{"formula": "amorphous SiO2 with 4.1 OH groups/nm²", "case": "Si atom (in C3H9O3Si; bonded to 3 O, and to O of the surface) of the adsorbed product of the step O-H* + SiPh(OMe)3 → O-Si(OMe)3* + C6H6, coverage 0.69 per nm²", "xc": "r2SCAN on r2SCAN+rVV10 geometries", "remark": "one small patch, and a learned potential made the glass; the surface is metastable, as it has a lower form; the product may have lower forms", "ground-state Bader charge of Si [e]": 3.21, "Bader charge of Si with the core hole (hole charge included) [e]": 3.44, "adsorbate's uptake of Bader electrons in response to core ionisation (overstates the charge transfer)": 0.21}
{"formula": "Ti(0001)-supported Sb2 cluster", "case": "lowest form found, unreacted with the surface", "xc": "r2SCAN+rVV10", "remark": "this method missed its lab check; the slab's magnetism may be an artefact; a cluster fell apart in this method", "island binding energy per atom with respect to well-separated adatoms (> 0 if bound) [eV]": -0.08, "energy to remove one atom from the cluster as an isolated adatom [eV]": -0.16, "E_b/n relative to isolated gas-phase atoms (positive = bound) [eV]": 4.46}
{"formula": "the gas-phase reaction YMe3 → YMe2 + Me", "xc": "a collision-limit estimate on CCSD(T)//PBE0-D3(BJ)", "remark": "not checked against measurements", "upper limit of log10 k∞ (k∞ in s⁻¹) at 200 °C": -12.7, "upper limit of log10 k∞ (k∞ in s⁻¹) at 300 °C": -7.5, "upper limit of log10 k∞ (k∞ in s⁻¹) at 400 °C": -3.7}
{"formula": "V_O in amorphous In-Ga-Zn-O (In:Ga:Zn = 2:1:3 at. ratio)", "case": "162-atom sample no. 1", "xc": "HSE06 + transition-state theory with r2SCAN prefactors", "remark": "a learned potential made the glass; not checked against measurements; corrected for the glass's own relaxation", "E_a from an Arrhenius fit of the defect diffusivity over 100–400 °C, charge state +2 [eV]": 1.77, "log10 of the diffusion prefactor in cm²/s (charge +2, 100 to 400 °C)": -1.8}
{"formula": "Ni5Al3", "sg": "Cmmm, No. 65", "case": "stoichiometric crystal, with the a axis shorter than b", "xc": "PBEsol + transition-state theory with r2SCAN vibrations", "remark": "the same calculation in r2SCAN missed its lab check on diffusion in compounds; a lower path may exist", "activation energy for net-transport (non-tracer) diffusion of whole formula units along the b axis at 300 °C [eV]": 3.66, "log10[D_f.u. (cm² s⁻¹)] for net mass transport, not tracer diffusion, at 100 °C, ∥ b": -48.7, "log10[D_f.u. (cm² s⁻¹)] for net mass transport, not tracer diffusion, at 300 °C, ∥ b": -31.5, "log10[D_f.u. (cm² s⁻¹)] for net mass transport, not tracer diffusion, at 400 °C, ∥ b": -26.7}
{"formula": "polar orthorhombic zirconium(IV) oxide", "case": "ruthenium-on-zirconium substitution, in the growth that favours it most, with chemical potentials relative to the elements of 0 eV for Ru and -7.6 eV for Zr", "xc": "r2SCAN with HSE06 band edges", "remark": "not checked against measurements", "charge-state -3 formation energy (E_F at the VB maximum) [eV]": 12.70, "charge-state -4 formation energy (E_F at the VB maximum) [eV]": 16.89, "defect formation energy with E_F halfway between the VBM and CBM [eV]": 1.46}
{"formula": "the reaction Al(CH3CH(CH2)CH3)(CH3CH(CH3)O)* → Al(CH3CH(CH2)CH3)* + CH3CH(CH3)O* on Al-terminated Al3Ti(110)", "xc": "optB88-vdW//rev-vdW-DF2", "remark": "this method puts whole depositions too far uphill", "ΔE_r (each adsorbed species calculated separately) [eV]": 0.43}
{"formula": "zinc-blende GaAs", "sg": "F-43m", "case": "Pt on Ga's site, charge -1, no free-carrier scattering, 1e20 defects/cm³", "xc": "HSE06 (partly with r2SCAN force constants) + T-matrix and Boltzmann transport", "remark": "the same calculation in r2SCAN missed its lab check on dopants that give free carriers; the defect's scattering is probably a little low; rough, as its electronic state depends on the k-points; the force constants are rough", "mean phonon relaxation rate due to defect scattering at 0.5 THz [ns⁻¹]": 0.12, "mean phonon relaxation rate due to defect scattering at 1 THz [ns⁻¹]": 7.2, "mean phonon relaxation rate due to defect scattering at 1.5 THz [ns⁻¹]": 41, "mean phonon relaxation rate due to defect scattering at 2 THz [ns⁻¹]": 98, "mean phonon relaxation rate due to defect scattering at 3 THz [ns⁻¹]": 58, "mean phonon relaxation rate due to defect scattering at 4 THz [ns⁻¹]": 23}
{"formula": "AgMo6S8 Chevrel phase", "case": "r2SCAN structure", "xc": "r2SCAN", "Fermi velocity averaged over the Fermi surface [×10⁵ m/s]": 2.16}
{"formula": "chlorine-passivated silicon (001) surface with 2×1 periodicity", "case": "reaction Ge2H6(g) + Cl* → GeH3* + GeH3Cl(g) (exchange with a surface group; the two bonds swap partners) at a surface Ge atom next to Ge, 2.36 nm² cell", "xc": "r2SCAN+rVV10", "d(Ge-Ge) of the new bond, product [angstrom]": 2.43}
{"formula": "hexagonal gallium mononitride", "case": "vacancy-mediated iron diffusion on the gallium sublattice, path: the lowest for long-range travel within one plane, charge -3", "xc": "PBEsol", "remark": "a rival form or path lies close; the supercell may bias an open shell's anisotropy; not checked against measurements", "ΔP_min, lowest principal value of the transition-state elastic dipole tensor less the orientational average of the ground-state one (P > 0 for expansion) [eV]": -11.0, "intermediate principal value of the saddle-point elastic dipole tensor relative to the orientation-averaged ground state (positive = expansive) [eV]": -2.1, "largest principal value of the saddle-point elastic dipole tensor relative to the orientationally averaged ground-state dipole tensor (positive for lattice expansion) [eV]": 3.1}
{"formula": "conversion of the ring species cyclo[CH(CH2CH3)CH2CH2CH2CH2CH2]* to cyclo[C(CH2CH3)CH2CH2CH2CH2CH2]* with release of H* onto Ru(10-15)", "xc": "rev-vdW-DF2", "remark": "not checked against measurements", "ΔE_r (each adsorbed species calculated separately) [eV]": -0.23}
{"formula": "nitrided SiO2 on Si(110)", "case": "N atom (bonded to 3 Si at 1.73 to 1.74 Å; 2.7 Å into the amorphous SiO2 from the interface) in a stack", "xc": "r2SCAN ΔSCF on HSE06 geometries", "remark": "atoms' shifts narrowly missed their lab check; one small model of the interface", "N 1s BE (vs. Si VBM, calibrated to one measured peak) [eV]": 397.85}
{"formula": "polar o-Hf0.5Zr0.5O2 co-doped on the cation sublattice with Al (12.5%) and Ta (12.5%)", "case": "stress-free, one quasi-random Hf12Zr12Al4Ta4O64 cell, uniform polarization reversal with oxygen crossing the cation planes, through Pbcm", "xc": "r2SCAN+rVV10", "volume per cation site (TS) [Å3]": 31.68, "calculated VBM–CBM gap (at the transition state) [eV]": 3.80}
{"formula": "(OH + H)/Si(100)-(2×1) (one pair per dimer, all OH on one side of the row)", "case": "surface O atom (bonded to Si, and to Hf of the adsorbate; level with the adsorbate-free surface's top heavy atom) beside the adsorbed product of the step O-H* + HfCl4 → O-HfCl3* + HCl, coverage 0.85 per nm²", "xc": "HSE06 ΔSCF on r2SCAN+rVV10 geometries", "remark": "its lab check passed, but had no case like this; the product may have lower forms", "O 1s XPS binding energy referred to the vacuum level of the surface before adsorption and calibrated to a single measured peak [eV]": 535.48}
{"formula": "bare Au(111) surface", "case": "ordered monolayer of the thiol C2H6S (R-SH → RS* + ½ H2, R = ethyl), 4.58 molecules per nm², 1 per cell", "xc": "rev-vdW-DF2", "remark": "not checked against measurements; without the metal adatoms that real thiolates bind; without the herringbone reconstruction", "SAM formation energy per molecule vs the unfunctionalized surface and gas-phase precursor (negative if exothermic) [eV]": -0.68, "energy change per unit area on reaction of the gas with the uncoated surface (negative if energy is released) [eV/nm²]": -3.1}